First-principles data

1. Cd2SiAs4 (Pnma): r²SCAN with HSE06 band edges p-type doping limit above the VBM -0.55 eV, n-type pinning energy below the conduction band minimum 0.07 eV
2. RbBiCr4O14 (P21/c): r²SCAN with HSE06 band edges p-type doping limit above the VBM 1.44 eV
3. Ga₄SiO₈ (C2/m, no. 12): r²SCAN with HSE06 band edges p-type doping limit above the VBM 1.96 eV, n-type pinning energy below the conduction band minimum 1.46 eV
4. BaAgAs (P63/mmc): r²SCAN+rVV10 with HSE06 band edges p-type doping limit above the VBM -1.53 eV, n-type pinning energy below the conduction band minimum 0.33 eV
5. Mg₂Ti₃O₈ (P6₃mc, no. 186): r²SCAN with HSE06 band edges (remark: only lower bounds) p-type doping limit above the VBM 2.70 eV, n-type pinning energy below the conduction band minimum 0.09 eV
6. MgTeO4 (P2/c): r²SCAN with HSE06 band edges p-type doping limit above the VBM 1.35 eV, n-type pinning energy below the conduction band minimum -0.57 eV
7. Ga2Al2As2O9 (Pbam): r²SCAN with HSE06 band edges p-type doping limit above the VBM 1.32 eV
8. ordered In₀.₅Ga₁.₅O₃ (P-1, no. 2): r²SCAN with HSE06 band edges p-type doping limit above the VBM 0.97 eV